First-principles data

Within r2SCAN+rVV10, WMo2VTe8 [Pm] is found to have a DOS within ~0.4 eV of E$_F$ of 0.348 states/eV per atom.

AgCuAl$_3$ [P3m1] (ε$_{biax}$ = -0.8% in the (0001) plane) was studied in PBEsol, where its DOS within ~0.4 eV of E$_F$ equals 0.280 states/eV per atom, its strain energy E$_s$ equals 1.146 meV atom⁻¹ and its average in-plane normal stress (+ tensile, − compressive) equals -1.481 GPa.

Ni2Si [Pnma] was studied in BLYP, where its DOS within ~0.4 eV of E$_F$ equals 0.407 states/eV per atom.

Within LDA, rhombohedral Sb [R-3m] (remark: doubtful) is found to have a DOS within ~0.4 eV of E$_F$ of 0.152 states/eV per atom.

Co$_3$PtSi$_8$ [Pmmm] was studied in r2SCAN, where its DOS within ~0.4 eV of E$_F$ equals 0.258 states/eV per atom.

NiMoAl$_{10}$ [P312] (ε$_{biax}$ = -1% in the (0001) plane) was studied in AM05, where its DOS within ~0.4 eV of E$_F$ equals 0.486 states/eV per atom, its strain energy E$_s$ equals 1.978 meV atom⁻¹ and its average in-plane normal stress (+ tensile, − compressive) equals -2.246 GPa.

ReWMo$_2$O$_{12}$ [Imm2] was studied in WC, where its DOS within ~0.4 eV of E$_F$ equals 0.132 states/eV per atom.

RuCo$_2$NiSi$_8$ [Pmmm] ([010], [100] shear strain component = +3.6%) was studied in r2SCAN, where its DOS within ~0.4 eV of E$_F$ equals 0.311 states/eV per atom.

Within revPBE, MoSiC$_2$ [P6$_3$mc] (P3m1 atomic arrangement with 50% mixed pairs) is found to have a DOS within ~0.4 eV of E$_F$ of 0.503 states/eV per atom.

Ti$_6$TaVC$_4$ [Cm] (P = 9 GPa) was studied in r2SCAN, where its DOS within ~0.4 eV of E$_F$ equals 0.565 states/eV per atom.

Within LDA, Mo3 Re1 S8 [#187] (+2% uniaxial strain along [11-20]) is found to have a DOS within ~0.4 eV of E$_F$ of 0.264 states/eV per atom.

Within r2SCAN, V$_3$PdCd$_8$ [P4/mmm] (remark: not the ground state) is found to have a DOS within ~0.4 eV of E$_F$ of 0.683 states/eV per atom, a spin polarization ratio near the Fermi energy of 35.68 % and a largest atomic spin magnetic moment of 2.894 μB.

Within PBEsol, ZrTi$_5$N$_6$ [C2/m] (+1% uniaxial deformation along [100]) is found to have a DOS within ~0.4 eV of E$_F$ of 0.411 states/eV per atom, a strain energy E$_s$ of 1.239 meV atom⁻¹ and a longitudinal stress in uniaxial tension (+) or compression (−) of 4.165 GPa.

ordered ReW$_{0.5}$Mo$_{0.5}$Te$_4$ [Pm] was studied in PBE+D3(BJ), where its DOS within ~0.4 eV of E$_F$ equals 0.400 states/eV per atom.

ordered WGe$_{0.5}$Si$_{1.5}$ [C2/m] was studied in PBE, where its DOS within ~0.4 eV of E$_F$ equals 0.156 states/eV per atom.

Within SCAN, Hf$_3$W$_3$Si$_2$C$_4$ [P3m1] (in the unit cell of Hf$_3$W$_3$Al$_2$C$_4$) is found to have a DOS within ~0.4 eV of E$_F$ of 0.444 states/eV per atom.

ReMo$_3$Se$_8$ [Imm2] was studied in r2SCAN+rVV10, where its DOS within ~0.4 eV of E$_F$ equals 0.219 states/eV per atom.

Li$_3$Fe$_3$TeO$_8$ [R$\bar{3}$m] (-0.8% uniaxial deformation along [0001]) was studied in r2SCAN+rVV10 (remark: doubtful), where its DOS within ~0.4 eV of E$_F$ equals 0.234 states/eV per atom and its spin polarization ratio near the Fermi energy equals -99.98 %.

TaC [P63mc] was studied in PBEsol, where its DOS within ~0.4 eV of E$_F$ equals 0.383 states/eV per atom.

Within PBE, Pb$_3$Si$_4$C$_5$Ge$_2$ [Cm] is found to have a DOS within ~0.4 eV of E$_F$ of 0.262 states/eV per atom.

LiTa$_2$O$_5$ [Pnma] was studied in PBEsol (remark: doubtful: a missing or small moment may come from starting with too little spin, or none), where its DOS within ~0.4 eV of E$_F$ equals 0.302 states/eV per atom.

TiMo$_2$TaS$_8$ [Pmm2] was studied in LDA, where its DOS within ~0.4 eV of E$_F$ equals 0.506 states/eV per atom.

ordered TaW$_{0.5}$Mo$_{0.5}$S$_4$ [Pmm2] (+1.6% uniaxial deformation along [100]) was studied in PBE, where its DOS within ~0.4 eV of E$_F$ equals 0.405 states/eV per atom.

YCr$_5$Fe$_7$ [Imm2] (ε$_{biax}$ = -1% in the (001) plane) was studied in PBEsol, where its DOS within ~0.4 eV of E$_F$ equals 1.196 states/eV per atom, its spin polarization ratio near the Fermi energy equals -5.03 %, its largest atomic spin magnetic moment equals 1.556 μB, its strain energy E$_s$ equals 3.050 meV atom⁻¹ and its average in-plane normal stress (+ tensile, − compressive) equals -4.073 GPa.

Hf$_3$Si$_4$C$_3$Ge$_4$ [R3m] was studied in r2SCAN, where its DOS within ~0.4 eV of E$_F$ equals 0.376 states/eV per atom.

VNb$_2$TaO$_8$ [Cmm2] was studied in PBEsol, where its DOS within ~0.4 eV of E$_F$ equals 0.472 states/eV per atom, its spin polarization ratio near the Fermi energy equals 27.85 % and its largest atomic spin magnetic moment equals 1.934 μB.

Fe$_6$PtNi$_5$ [P4/mmm] (-1.6% uniaxial deformation along [110]) was studied in PBE, where its DOS within ~0.4 eV of E$_F$ equals 0.781 states/eV per atom, its spin polarization ratio near the Fermi energy equals -49.41 %, its largest atomic spin magnetic moment equals 2.701 μB, its strain energy E$_s$ equals 1.335 meV atom⁻¹ and its longitudinal stress in uniaxial tension (+) or compression (−) equals -2.101 GPa.

HfZrTiN$_3$ [C2/c] was studied in r2SCAN, where its DOS within ~0.4 eV of E$_F$ equals 0.376 states/eV per atom and its configurational energy (Imm2 ordering taken as zero) equals -0.318 meV atom⁻¹.

MoCu$_5$ [R$\bar{3}$c] (+3% (0001) biaxial strain, out-of-plane dimension fixed) was studied in LDA, where its DOS within ~0.4 eV of E$_F$ equals 0.819 states/eV per atom, its strain energy E$_s$ equals 27.46 meV atom⁻¹ and its average in-plane normal stress (+ tensile, − compressive) equals 11.65 GPa.

TaMo2C3 [P-6m2] was studied in PBEsol, where its DOS within ~0.4 eV of E$_F$ equals 0.402 states/eV per atom.

Within PW91, VSi5C6 [P-4m2] (at 10 GPa) is found to have a DOS within ~0.4 eV of E$_F$ of 0.187 states/eV per atom.

Within r2SCAN, CoNi$_4$Si$_{10}$ [Immm] is found to have a DOS within ~0.4 eV of E$_F$ of 0.182 states/eV per atom.